Computed values

Within harmonic transition-state theory on optB88-vdW//rev-vdW-DF2, the loss of one O atom from adsorbed HCOOH to the Mo(110) surface, leaving CHOH* and O*, at a CH2CHCH2 precoverage of 2.7 per nm² (1.12 nm² cell) (remark: the same calculation in rev-vdW-DF2 missed its lab check on clean surfaces' barriers) is found to have a log10(k1/s⁻¹), forward step, T = 200 °C of 9.0, a log10(k1/s⁻¹), forward step, T = 300 °C of 9.7 and a log10(k1/s⁻¹), forward step, T = 400 °C of 10.3. Within harmonic transition-state theory on r2SCAN+rVV10//rev-vdW-DF2, the N2O* → N2* + O* step on an Rh(111) slab with 2.5 Me-amd per nm² already adsorbed (1.57 nm² cell, Me-amd: N,N'-dimethylacetamidinate) (remark: the same calculation in rev-vdW-DF2 missed its lab check on clean surfaces' barriers; the slab's lower magnetic state isn't used) is found to have a log10(k1/s⁻¹), forward step, T = 200 °C of 12.5, a log10(k1/s⁻¹), forward step, T = 300 °C of 12.5, a log10(k1/s⁻¹), forward step, T = 400 °C of 12.6, a log10 of the reverse rate constant in s⁻¹ at 300 °C, per site at unit coverages of -9.7 and a log10 of the probability of reaction per impinging gas molecule at 300 °C, provided the layer does not block it of 0.0. the Ir(211) surface reaction Ir(cyclo[CCH2CH2CHCHCH2CH2CH])* → Ir* + cyclo[CCH2CH2CHCHCH2CH2CH]* in the presence of 3.7 O per nm² (1.09 nm² cell) was studied in harmonic transition-state theory on optB88-vdW//rev-vdW-DF2 (remark: the same calculation in rev-vdW-DF2 missed its lab check on clean surfaces' barriers; no saddle, and the path may rise further), where its log10(k1/s⁻¹), forward step, T = 200 °C equals -14.7, its log10(k1/s⁻¹), forward step, T = 300 °C equals -9.9, its log10(k1/s⁻¹), forward step, T = 400 °C equals -6.5 and its log10 of the reverse rate constant in s⁻¹ at 300 °C, per site at unit coverages equals 0.0. SiH2OH* → SiHOH* + H* on Ru(10-11) was studied in harmonic transition-state theory on rev-vdW-DF2 (remark: this method missed its lab check on barriers), where its log10(k1/s⁻¹), forward step, T = 200 °C equals 12.8, its log10(k1/s⁻¹), forward step, T = 300 °C equals 12.8, its log10(k1/s⁻¹), forward step, T = 400 °C equals 12.8 and its log10 of the reverse rate constant in s⁻¹ at 300 °C, per site at unit coverages equals 9.9.